Simulation summary

With PBEsol, we obtain for Cs2ZrCl4Br2 (No. 12) a Debye temperature (elastic) of 125.2 K.

With PET-OMAD-S (machine-learned potential), we obtain for LuLi2Ag3 (No. 164) a Debye temperature (elastic) of 195.9 K.

With PET-MAD-S 1.6+D3(BJ) (machine-learned potential), we obtain for Zn2Si2PSb3 (No. 5) a Debye temperature (elastic) of 310.0 K.

With MACE-MPA-0 (machine-learned potential), we obtain for V2Ru4GaSi (P42/mmc) a Debye temperature (elastic) of 492.4 K.

Calculations on LaRhCuZn (No. 160) with PBEsol yield a Debye temperature (elastic) of 239.3 K.

Calculations on Ru4Ni (Immm) with PBEsol yield a Debye temperature (elastic) of 543.3 K.

Calculations on Ba3Sr3ZrO8 (C2/m) with PBEsol yield a Debye temperature (elastic) of 376.1 K.

With PBEsol, we obtain for SrTlO2Br (P21/m) a Debye temperature (elastic) of 173.7 K.

With MACE-MPA-0 (machine-learned potential), we obtain for Y2ScNiZn2 (No. 10) a Debye temperature (elastic) of 308.0 K.

Calculations on Zr4Zn2In5 (No. 10) with PBEsol yield a Debye temperature (elastic) of 328.4 K.

With r2SCAN, we obtain for Ba4TeSeH4 (No. 65) a Debye temperature (elastic) of 212.0 K.

With PBEsol, we obtain for K2AuCoO4 (No. 38) a Debye temperature (elastic) of 239.9 K.

Calculations on Cu6Zn5Al (Cmmm) with PBEsol yield a Debye temperature (elastic) of 347.4 K.

With PET-MAD-S 1.6 (machine-learned potential), we obtain for KRbCd2F6 (No. 225) a Debye temperature (elastic) of 310.6 K.

With PBEsol, we obtain for CsCaMnCl6 (C2) a Debye temperature (elastic) of 147.6 K.

With PBEsol, we obtain for Sc6GeSe2S3 (No. 12) a Debye temperature (elastic) of 450.8 K.